* activated complex in the gas-phase reaction between MoO2Br2 and Si(OCH3)(OSiH3)3 yielding MoO2(CH3O)Br and SiBr(OSiH3)3, singlet path; second reactant: a molecular model of a methoxy group; surface modeled: silica: ωB97X-D3(BJ) d(Mo–Br) of the breaking bond 2.78 Å, MBO of the breaking Mo–Br bond 0.45, d(Si–O) of the breaking bond 2.06 Å, MBO of the breaking Si–O bond 0.42, bond-forming Mo···O distance 1.97 Å, MBO of the forming Mo–O bond 0.61